Simulation summary

Compound  Symmetry  Case  Functional  Remark  Formation energy at the VBM for charge state 0 [eV]  Formation energy at the VBM for charge state -1 [eV]
ZrO2  Pca21  P on Zr's site, in the growth that favours it most  r²SCAN with HSE06 band edges  further charges may be stable  3.38  6.35